Simulation summary

When a manganese atom occupying a titanium lattice site in TiTa2Nb5C4 (space group P3m1, No. 156) (1 of 4 replaced) is calculated with r²SCAN+rVV10, the electronic density of states near the Fermi level (within about 0.4 eV) is 0.430 states/eV per atom, the spin polarization near EF is 0.31 %, the net spin magnetisation per cell is 1.604 μB and the maximum atom-resolved spin moment is 3.064 μB. When Zr3TiTe8 (space group C2/m) is calculated with r²SCAN+D3(BJ), the electronic density of states near the Fermi level (within about 0.4 eV) is 0.312 states/eV per atom. We ran rVV10 on a gold atom occupying an indium lattice site in Bi2Te3-type In2Te3 (space group R-3m, No. 166) (with 12.5% gold) and found that its electronic density of states near the Fermi level (within about 0.4 eV) is 0.458 states/eV per atom. We ran LDA on Hf2VTe6 (space group C2/m, No. 12) and found that its electronic density of states near the Fermi level (within about 0.4 eV) is 0.538 states/eV per atom, its spin polarization near EF is 55.92 % and its maximum atom-resolved spin moment is 1.790 μB. We ran HLE17 on Rh substituting for Ti in B2 TiRu (space group Pm-3m) (1 in 16) (remark: doubtful: the average over energy may be far from the value at the Fermi level itself, and can even change the other way) and found that its electronic density of states near the Fermi level (within about 0.4 eV) is 0.582 states/eV per atom. We ran r2SCAN on a cadmium atom occupying a magnesium lattice site in MgIr2In (space group Fm-3m, No. 225) (1 of 8 replaced) and found that its electronic density of states near the Fermi level (within about 0.4 eV) is 0.313 states/eV per atom. When a cobalt atom occupying an iron lattice site in filled skutterudite EuFe4P12 (1 of 8 replaced) is calculated with LDA+U, the electronic density of states near the Fermi level (within about 0.4 eV) is 0.522 states/eV per atom, the spin polarization near EF is 9.48 %, the net spin magnetisation per cell is 12.82 μB and the maximum atom-resolved spin moment is 6.540 μB. When a neutral scandium-on-aluminum antisite in Sc2Pt3Al (space group R-3m, No. 166) (24-atom supercell) is calculated with PBEsol, the electronic density of states near the Fermi level (within about 0.4 eV) is 0.606 states/eV per atom.